First-principles data

According to r2SCAN, from the optical spectrum, Mn₄SbTe₄ (I-4, #82) (wavelength: 633, thickness: 10) has a Drude plasma energy ħω_p of 1.58 eV.

According to r2SCAN, CaCd₂MgO₄ (Pmn2₁, #31) has an electronic dielectric constant of 3.78, a lowest optical phonon frequency at Γ of 61 cm-1, a highest phonon frequency at Γ with the non-analytical term correction of 599 cm-1 and a mean polar phonon frequency of 319 cm-1.

At the HSE06 level, Ac₂O₇Si₂ (P2₁/c, #14) shows a theoretical bandgap energy of 6.4 eV.

According to r2SCAN, CoRu₃Sb₉Te₃ (R3, #146) has a crystallographic density Dx of 7.69 g/cm^3, an E_compound − E_competing phases of 10 meV per atom and an atomisation energy per atom of 3.59 eV per atom.

According to r2SCAN, Bi₃KO₉Rb₂ (P4/mmm, #123) has a V/N of 15 A^3/atom.

According to r2SCAN, BeRuSi (Fdd2, #43) (temperature: 300) has a lattice thermal conductivity along [001] at room temperature obtained by solving the BTE with r2SCAN force constants of 20.67 W/mK and a κL(isotopically pure)/κL(natural) − 1 (r2SCAN, 300 K) of 6.5 %.

According to TASK, scandium(III) sulfide (Fddd, #70) has a theoretical energy difference ΔEg between the smallest direct and fundamental band gaps in TASK of 0.04 eV.

At the r2SCAN+rVV10 level, a (152) slab of AsGa₂GeSb (Imm2, #44) shows a surface formation energy of 0.8 J/m².